hybrid DFT (HSE06) run on ordered PbSe₀.₂₅Te₀.₇₅ (space group P1̄, no. 2), Al atom occupying a Pb lattice site (next to 1 Se and 5 Te), substituted fraction x = 1/16 (remark: doubtful: it includes the strain energy of another functional's geometry) finished: energy of substitution = 0.9 eV
DFT (PBEsol) run on BaAu₃Ga₂ (space group P6/mmm, no. 191), In atom occupying an Au lattice site, substituted fraction x = 1/18 finished: energy of substitution = 0.3 eV
DFT (PBEsol) run on K2HZnSbS4 (space group P-1), Sr substituting for K (9-fold site), 1 in 8 finished: energy of substitution = -0.5 eV
DFT (r2SCAN) run on monoclinic TaTe₂ (space group C2/m, no. 12), La atom occupying a Ta lattice site (site 1 of 2), substituted fraction x = 1/9 (remark: doubtful: it includes the strain energy of another functional's geometry) finished: energy of substitution = -1.2 eV